Simulation summary

α-cristobalite SiO2(101) with 4.9 single silanols per nm², F atom (bonded to Ti; accepting an H bond from O; one of 4 alike) of intact adsorbed TiF4, coverage 0.61 per nm² by HSE06 ΔSCF on r²SCAN+rVV10 geometries (remark: its lab check passed, but had no case like this) -> core-level F 1s binding energy (from the vacuum level of the adsorbate-free surface, calibrated to one measured line) 690.92 eV
amorphous Al$_2$O$_3$ on an amorphous InGaZn$_4$O$_7$ substrate, added N atom (bonded to 1 O at 1.50 Å, 2 Al at 1.88 to 1.94 Å and 1 Zn at 2.19 Å; 2.1 Å into the amorphous Al2O3 from the interface) at an O vacancy with 2 N in place of 2 O beside it (charge +2; 1.2 Å into the amorphous Al2O3 from the interface) in a stack by DFT-HSE06 (remark: one small model of the interface; includes a wider rearrangement of the stack) -> intrinsic-atomic-orbital (IAO) charge of N (ground state) -0.74 e
gaseous CH3CH(CH3)NCHCHO by PBE0-D3(BJ) -> dipole moment 3.19 D, HOMO energy -7.60 eV, theoretical HOMO-LUMO gap 5.42 eV, zero-point energy 353.4 kJ/mol, standard entropy at 298 K 366 J/(mol K)
C$_6$H$_5$O$_2$⁻(aq), singlet, protonated at phenolic O; ligand, in any protonation state: catecholate by B3LYP-D4/C-PCM with no outer waters -> highest harmonic wavenumber 3548 cm-1
transition-state structure for vapor-phase formation of Si(CH$_3$)$_3$(OC$_6$H$_5$) and CH$_3$OH from Si(CH$_3$)$_3$(OCH$_3$) and C$_6$H$_5$OH, singlet path; second reactant: a molecular model of a phenolic hydroxyl; surface modeled: an oxidised carbon mask, or a resist by ωB97X-D3(BJ) -> Si-O distance (breaking bond) 1.92 Å, Si-O Mayer bond order (breaking bond) 0.62, H-O distance (breaking bond) 1.46 Å, H-O Mayer bond order (breaking bond) 0.20, Si-O distance (forming bond) 1.99 Å, Si-O Mayer bond order (forming bond) 0.58
reaction NiCp(NO)(g) + 2 SiH4(g) → NiSi2(s) + CpH(g) + H2(g) + NH3(g) + H2O(g) by ωB97M-V with measured sublimation enthalpies and rev-vdW-DF2's formation energy of the solid (remark: this method missed its lab check) -> reaction enthalpy at 298 K -5.94 eV
(032) twinning boundary of C54 TiSi$_2$, a shortest, c longest by LDA + Landauer transport (remark: the same calculation in r2SCAN missed its lab check on pure metals' clean boundaries; its magnetic state is unsure) -> specific resistance 1.78 fΩ m², mean electron reflection probability 52.4 %, Landauer conductance per area 0.2937 ×10¹⁵ S/m²
reaction [NbO(OH)3(H2O)2] + C6H6O2 ⇌ [NbO(C6H5O2)(OH)2(H2O)] + 2 H2O in aqueous solution, ligand, in any protonation state: catecholate by ωB97M-V/SMD//B3LYP-D4 with 12 explicit outer waters (remark: not checked against measurements, and ωB97M-V/SMD's mean absolute error on binding constants is 1.8 log units) -> log10 of the equilibrium constant at 25 °C 4.3, standard Gibbs energy of reaction at 25 °C -24.8 kJ/mol
the gas-phase dissociative electron attachment e⁻ + Si(O)Me → SiO⁻ + CH3 by CCSD(T)//ωB97X-D3(BJ) (remark: not checked against measurements) -> thermochemical threshold energy at 0 K 0.79 eV
cubic rhodium metal (space group Fm$\bar{3}$m), Ta_Rh at the (111) intrinsic stacking fault by DFT-r2SCAN -> Bader charge of Ta (on the site nearest the fault plane) 1.61 e, distance from Ta to its nearest atom (on the site nearest the fault plane) 2.675 Å, Bader charge of Ta (far from the fault) 1.62 e, distance from Ta to its nearest atom (far from the fault) 2.681 Å, relaxation volume (far from the fault) 3.5 Å³
3C-silicon carbide, ruthenium dopant on a carbon site by DFT-r2SCAN -> Bader charge of the Ru atom (defect charge +2) -1.06 e, Bader charge of the Ru atom (defect charge 0) -2.25 e
Ir(acac)3 adsorbed on bare Ir(111), coverage 0.63 × 10¹⁴ cm⁻², molecular state by r²SCAN+rVV10 (remark: this method missed its lab check) -> adsorption energy (negative if bound) -2.62 eV
hydroxylated m-ZrO$_2$($\bar{1}$11) at a bridging OH coverage of 4.5 nm⁻², N atom (in C11H24HfN3; bonded to 2 C and Hf; N-C 1.43 to 1.44 Å, N-Hf 2.10 Å) of reacted HfCp(NMe2)3 (turned into C11H24HfN3 (with H from the slab, on O)), surface coverage 0.75 nm⁻² by PBEsol ΔSCF on r²SCAN+rVV10 geometries (remark: not checked against measurements; other products may be lower) -> core-level N 1s binding-energy shift (relative to N bonded to 2 C and Hf in gaseous HfCp(NMe2)3) -1.01 eV
a-InGaO (In:Ga = 1:2), O atom (bonded to 3 Ga; 2.77 Å from the defect) at interstitial H (charge -1; as H on metal; nearest metals Ga at 1.5 Å, Ga at 2.1 Å, In at 2.8 Å, Ga at 2.8 Å and In at 2.9 Å) by HSE06 on r²SCAN geometries (remark: such values missed their lab check; a learned potential made the glass; usually not the lowest form at this charge) -> quadrupole coupling C_Q of ¹⁷O 5.80 MHz
a-Al$_2$O$_3$ slab with 7.2 surface OH per nm², reaction [C6H6N]* + GaMe3 → Me* + [C6H6N]GaMe2 (GaMe3 = trimethylgallium) at a full inhibitor layer of aniline (bound by aniline + OH* → C6H6N* + H2O; 4.5 per nm²), less one molecule per cell,, 10 Pa gas pressure, 1.11 nm² cell by transition-state theory on r²SCAN+rVV10 (remark: not checked against measurements; an unconfirmed saddle; one patch of a glass that a learned potential made; the slab has a lower form; with estimated vibrations) -> log10 of the net rate per site in s⁻¹, ignoring competing reactions (150 °C) -8.1, log10 of the net rate per site in s⁻¹, ignoring competing reactions (250 °C) -7.2, log10 of the net rate per site in s⁻¹, ignoring competing reactions (350 °C) -6.6
amorphous In-Ga-Zn oxide (In:Ga:Zn = 3:1:1), In atom (bonded to 6 O; 3.30 Å from the defect) at interstitial H (charge +1; as a hydroxyl; nearest metals In at 2.5 Å, Zn at 2.6 Å, In at 2.8 Å, In at 2.8 Å and Zn at 2.8 Å) by DFT-r2SCAN (remark: such values missed their lab check, which had only other elements; a learned potential made the glass; includes a lasting rearrangement of the glass) -> quadrupole coupling C_Q of ¹¹⁵In 188 MHz, field-gradient asymmetry η 0.89